DFT-LDA run on InLa3Ge(110) surface in Fmmm, 11.6-Å-thick slab finished: density of states N(E) averaged over approximately EF ± 0.2 eV = 0.996 states/eV per atom
HSEsol+SOC run on NiGe in P4/nmm, (001) surface, 4.8 Å film (remark: doubtful) finished: density of states N(E) averaged over approximately EF ± 0.2 eV = 0.202 states/eV per atom
r2SCAN-L run on MnCrVSi in F-43m (remark: doubtful) finished: density of states N(E) averaged over approximately EF ± 0.2 eV = 0.639 states/eV per atom, average electron speed at the Fermi level = 2.235 10⁵ m/s, spin polarization around the Fermi energy = -97.12 %, max. atomic spin moment ms = 1.534 μ_B
vdW-DF3-opt1 run on Ti2Zr2C3(010) surface in C2/m, 4.8-Å-thick slab finished: density of states N(E) averaged over approximately EF ± 0.2 eV = 0.643 states/eV per atom
HSE06 hybrid DFT run on Ag3Au4Pd(100) surface in I4/mmm, 10.1-Å-thick slab finished: density of states N(E) averaged over approximately EF ± 0.2 eV = 0.196 states/eV per atom
WC run on Cu2Au8Mn, (110)-oriented film, around 8 Å in thickness, indices relative to the ordered structure's axes finished: density of states N(E) averaged over approximately EF ± 0.2 eV = 0.354 states/eV per atom, spin polarization around the Fermi energy = -10.68 %, max. atomic spin moment ms = 4.124 μ_B
r2SCAN+SOC run on UGe3(111) surface in Pm-3m, 4.8-Å-thick slab finished: density of states N(E) averaged over approximately EF ± 0.2 eV = 2.417 states/eV per atom
HSE12s run on W3RuIr2 in P4/mmm finished: density of states N(E) averaged over approximately EF ± 0.2 eV = 0.500 states/eV per atom
r2SCAN meta-GGA run on RhTi3(001) surface in Cmcm, 13.1-Å-thick slab finished: density of states N(E) averaged over approximately EF ± 0.2 eV = 1.051 states/eV per atom
HSE06 hybrid DFT run on Pd3Mo(11-20) surface in R-3m, 6.9-Å-thick slab finished: density of states N(E) averaged over approximately EF ± 0.2 eV = 0.683 states/eV per atom
r2SCAN meta-GGA run on Al4NiCoRu2(100) surface in I4/mmm, 4.2-Å-thick slab finished: density of states N(E) averaged over approximately EF ± 0.2 eV = 0.979 states/eV per atom
r2SCAN meta-GGA run on Cu3Ca2O5(100) surface in Cmmm, 5.8-Å-thick slab finished: density of states N(E) averaged over approximately EF ± 0.2 eV = 0.360 states/eV per atom
r2SCAN meta-GGA run on Sn2Ni3 in R-3m finished: density of states N(E) averaged over approximately EF ± 0.2 eV = 0.558 states/eV per atom
r2SCAN meta-GGA run on MnTaTi, (110)-oriented film, ~11 Å thick, outermost Mn replaced by V finished: density of states N(E) averaged over approximately EF ± 0.2 eV = 1.063 states/eV per atom
HSE06 hybrid DFT run on Sc2Zr2Ag in I4/mmm, (110) surface, 9.0 Å film finished: density of states N(E) averaged over approximately EF ± 0.2 eV = 1.042 states/eV per atom
HSE06 hybrid DFT run on VTa2NbC4 in R3m finished: density of states N(E) averaged over approximately EF ± 0.2 eV = 0.318 states/eV per atom
rev-vdW-DF2 run on Rh3Ti(10-11) surface in P6_3/mmc, 9.5-Å-thick slab finished: density of states N(E) averaged over approximately EF ± 0.2 eV = 0.946 states/eV per atom
DFT (PBEsol) run on Ru3V2Ge2(11-20) surface in R3m, 10.4-Å-thick slab finished: density of states N(E) averaged over approximately EF ± 0.2 eV = 0.612 states/eV per atom
N12 run on NiZr2P2 in P6_3/mmc finished: density of states N(E) averaged over approximately EF ± 0.2 eV = 0.184 states/eV per atom
vdW-DF-cx run on YScAgCu in P4mm, (110) surface, 4.8 Å film finished: density of states N(E) averaged over approximately EF ± 0.2 eV = 1.122 states/eV per atom
optPBE-vdW run on SrLa5In4 in P4/mmm, (110) surface, 5.5 Å film finished: density of states N(E) averaged over approximately EF ± 0.2 eV = 1.191 states/eV per atom
HSE03 run on IrLaMgSi2(100) surface in I-4m2, 6.2-Å-thick slab finished: density of states N(E) averaged over approximately EF ± 0.2 eV = 0.445 states/eV per atom
HSE03 run on BaCaPt in P4/nmm, (100) surface, 7.1 Å film finished: density of states N(E) averaged over approximately EF ± 0.2 eV = 0.252 states/eV per atom
rMS-RPBEl run on Zn2BaSb2 in P-3m1 finished: density of states N(E) averaged over approximately EF ± 0.2 eV = 0.049 states/eV per atom
HSEsol run on MnP-type RhSb(001) surface, 15.8-Å-thick slab finished: density of states N(E) averaged over approximately EF ± 0.2 eV = 0.297 states/eV per atom
r2SCAN meta-GGA run on ScCaSe2(110) surface in P4/mmm, 5.6-Å-thick slab finished: density of states N(E) averaged over approximately EF ± 0.2 eV = 0.493 states/eV per atom
HSE03+SOC run on Ti2HfC2N in I4mm finished: density of states N(E) averaged over approximately EF ± 0.2 eV = 0.206 states/eV per atom
r2SCAN+SOC run on Zr2Ir6B in Fm-3m, (111) surface, 4.6 Å film finished: density of states N(E) averaged over approximately EF ± 0.2 eV = 0.670 states/eV per atom
r2SCAN+D3(BJ) run on CdAuCs2O in P2_1/m finished: density of states N(E) averaged over approximately EF ± 0.2 eV = 0.178 states/eV per atom
r2SCAN meta-GGA run on Pt4Fe(10-11) surface in R-3m, 4.7-Å-thick slab finished: density of states N(E) averaged over approximately EF ± 0.2 eV = 0.957 states/eV per atom, spin polarization around the Fermi energy = -16.40 %, max. atomic spin moment ms = 3.496 μ_B
HSE06 hybrid DFT run on PdRhLaP2(100) surface in P4/nmm, 4.2-Å-thick slab finished: density of states N(E) averaged over approximately EF ± 0.2 eV = 0.556 states/eV per atom
DFT (PBEsol) run on Ga2PdSc3(101) surface in P4/mmm, 6.3-Å-thick slab finished: density of states N(E) averaged over approximately EF ± 0.2 eV = 0.968 states/eV per atom